First-principles data

Within r2SCAN, Ti3AgN [Cmcm] is found to have a spectral width of the hyperbolic regime of 0.00 eV and an average imaginary part of the interband relative permittivity (800–2500 nm) of 34.
V4CuAlC2 [#187] was studied in r2SCAN, where its spectral width of the hyperbolic regime equals 0.00 eV and its average imaginary part of the interband relative permittivity (800–2500 nm) equals 45.
Ni7AlAs2 [I4/mmm] was studied in r2SCAN, where its spectral width of the hyperbolic regime equals 0.00 eV and its average imaginary part of the interband relative permittivity (800–2500 nm) equals 45.
Within r2SCAN, Mg4Pt2Cu [R-3m] is found to have a spectral width of the hyperbolic regime of 0.00 eV and an average imaginary part of the interband relative permittivity (800–2500 nm) of 42.
Within r2SCAN, SrNi2Pt [#166] is found to have a spectral width of the hyperbolic regime of 0.21 eV and an average imaginary part of the interband relative permittivity (800–2500 nm) of 36.
Sr2Ni4ZnGe3 [#115] was studied in r2SCAN, where its spectral width of the hyperbolic regime equals 0.00 eV and its average imaginary part of the interband relative permittivity (800–2500 nm) equals 33.
LaNi2Al [Pmmn] was studied in r2SCAN, where its spectral width of the hyperbolic regime equals 0.00 eV and its average imaginary part of the interband relative permittivity (800–2500 nm) equals 42.
Within r2SCAN, FePd4 [I4/m] is found to have a spectral width of the hyperbolic regime of 0.00 eV and an average imaginary part of the interband relative permittivity (800–2500 nm) of 64.